Simulation summary

crystal & symmetry & case & method & remark & DOS near EF (about ±0.2 eV) [states/eV per atom] \\
\hline
Pd2Sn & P-62m & (10-10) surface, 12.8 Å film & HSE06 & - & 0.235 \\
V5Al3 & I4/mmm & (100) surface, 7.3 Å film & r²SCAN+D3(BJ)-ATM & - & 0.808 \\
orthorhombic Ti3Sn & - & (110) face, 10.0 Å film & HSE06 & - & 0.620 \\
Nb2Ru & P-3m1 & (11-20) surface, 4.5 Å film & r²SCAN & - & 1.067 \\
Rh2Sn3 & #194 & (11-20) face, 8.3 Å film & HSE12s & - & 0.445 \\
ZrNiGe & #62 & (010) face, 3.9 Å film & r²SCAN+rVV10 & - & 0.522 \\
Ta2WCo9 & - & film with its surfaces parallel to the (0001) planes, about 12 Å thick ({111} on the underlying cubic axes), with Rh for the outermost Co & HSE06 & - & 0.436 \\
IrRhZnSn & #216 & (110) face, 4.4 Å film & PBEsol & doubtful & 0.696 \\